Q: What does DFT (r2SCAN) give for cubic cobalt monoaluminide (CoAl) in #221 (under [110] uniaxial tensile stress) (remark: run without spin, though a magnetic state lies lower at the highest stress; past the first instability in r2SCAN)?
A: The length of the most stretched Co–Al bond at 27.5% tensile strain is 2.884 Å and the length of the most stretched Co–Al bond at 30% tensile strain is 2.927 Å.